Ni(111) carrying one adatom, reaction Ni(tfac)2* → Ni(tfac)2(g) (tfac = trifluoroacetylacetonate) at the added Ni atom (originally bonded to 3 Ni), lateral cell area of 1.30 nm²
functional: rev-vdW-DF2//r2SCAN+rVV10
remark: not checked against measurements; another spin state is close in energy; crowded by its periodic images
etch product desorption energy: 2.20 eV

MnCl2(10-14), reaction Mn(acnac)* + Cl* → Mn vacancy + MnCl(acnac)(g) (acnac = 4-iminopent-2-en-2-olate) at a top Mn atom (originally bonded to 5 Cl), 1.58 nm² cell
functional: RPBE//r2SCAN+rVV10
remark: not checked against measurements
etch product desorption energy: 0.37 eV

fluorinated MgO(111), with 13.1 F per nm², reaction Mg(CH3)2* → Mg vacancy + Mg(CH3)2(g) at a top Mg atom (originally bonded to 3 O and 3 F), lateral cell area of 1.22 nm²
functional: ωB97M-V//r2SCAN+rVV10
remark: not checked against measurements
etch product desorption energy: 4.79 eV

5-fold site on the ScF$_{3}$(100) surface, reaction Sc(OiPr)2* + F* → Sc vacancy + ScF(OiPr)2(g) at a top Sc atom (originally bonded to 5 F), lateral cell area of 1.62 nm²
functional: HSE06-D3(BJ)//r2SCAN+rVV10
remark: not checked against measurements; a state may be metastable; includes a rearrangement of the surface; the vacancy's form may be peculiar to r2SCAN+rVV10
etch product desorption energy: 5.98 eV